First-principles data

At the hybrid DFT (HSE06) level, MoNi7 (space group Fm-3m) shows an average DOS within approximately ±0.4 eV of the Fermi level of 0.438 states/eV per atom, a spin polarisation near the Fermi level of 50.48 % and a largest local magnetic moment (spin contribution) of 1.254 μB.